Calculated properties

At the PBEsol level, CoRhNi2Cu3 (P21/m) shows a crystal density of 9.829 g cm⁻³, an average nearest-neighbor distance of 2.481 Å, a length of lattice vector a of 4.342 Å, a cell length b of 2.537 Å, a c-axis lattice parameter of 14.50 Å and a conventional-cell β of 96.23 deg.

At the PBEsol level, Pd2CuSn4 (R-3m) shows a formation enthalpy of -0.35 eV atom⁻¹.